First-principles data

With MS-B86bl, we obtain for SnGe<sub>5</sub>SeTe<sub>5</sub> (Cm, no. 8) (remark: doubtful: it includes the strain energy of another functional's geometry) a formation energy of -0.10 eV per atom.
Calculations on KYIn2I6 (R3) with DFT-PBEsol yield a volume of 44.0 Å³ per atom.
Calculations on Li<sub>2</sub>BaNb<sub>2</sub>O<sub>7</sub> (I4/mmm, no. 139) (on the lattice of Li2SrNb2O7) with WC yield a mean electron effective mass of 0.39 electron masses.
With DFT-HSE06, we obtain for ordered ZrIn<sub>0.5</sub>Al<sub>0.25</sub>Ga<sub>0.25</sub> (Cmmm, no. 65) (-2% biaxial strain in the (001) plane) a volume of 19.9 Å³ per atom.
With SevenNet-0+D3(BJ) (machine-learned potential), we obtain for GaAl2Se3 (C2/m) a volume of 24.2 Å³ per atom.
Calculations on SrMgZnSi<sub>2</sub> (P4<sub>2</sub>/mmc, no. 131) with DFT-PBEsol yield a bulk modulus of 61 GPa.
With DFT-PBEsol, we obtain for NbWMoCo<sub>5</sub> (Amm2, no. 38) a bulk modulus of 269 GPa.
Calculations on ordered Zr<sub>0.5</sub>Ti<sub>0.5</sub>WC<sub>2</sub> (C2/m, no. 12) with LAK yield a density of states within about 0.2 eV of the Fermi level of 0.292 states/eV per atom.